| formula | functional | remark | minimum activation energy for surface diffusion by hopping [eV] |
|---|---|---|---|
| single adsorbed Ru atom on Ru(0001) surface-alloyed with Zr to 25% of the top layer | r2SCAN+rVV10 | not checked against measurements; the added element's arrangement is assumed | 1.257 |